Calculations on a B_Be center in tetragonal BeCdSe2 (beryllium cadmium selenide) (I-42d) (substitution level 1/8) with HSE06 (remark: doubtful: it includes the strain energy of another functional's geometry) yield a substitutional energy of 4.0 eV.
Calculations on a Co_Ni center (5-fold site) in orthorhombic La2Ni3ZnSi4 (lanthanum nickel zinc silicide) (C222) (substitution level 1/9) with PBEsol yield a substitutional energy of 0.3 eV.